Computed values

Within HSE06, trigonal Mg<sub>4</sub>Bi [P-3m1, no. 164] is found to have a calculated energy gap of 0.00 eV. monoclinic MgLa<sub>2</sub>TiO<sub>6</sub> [C2/m, no. 12] was studied in r²SCAN+D3(BJ), where its softest optical mode frequency at q = 0 (negative if unstable) equals 83.96 cm-1, its ε<sub>∞</sub> (isotropic average) equals 4.860 and its orientationally averaged refractive index in the long-wavelength limit equals 2.204. Within HSE06, trigonal V<sub>3</sub>Mo<sub>3</sub>Al<sub>2</sub>C<sub>4</sub> [P3m1, no. 156] (remark: doubtful: it includes the strain energy of another functional's geometry) is found to have a formation energy of -0.32 eV/atom. Within PET-OMat-S (machine-learned potential), rhombohedral KScIn<sub>2</sub>Br<sub>6</sub> [R3, no. 146] is found to have a volume per atom of 37.8 A^3/atom.